DFT results

Crystal & Symmetry & Theory & Volume [Å3/atom] \\
\hline
tetragonal Au2 Ir1 Mg3 & P4/mmm & MACE-MPA-0 (machine-learned potential) & 16.9 \\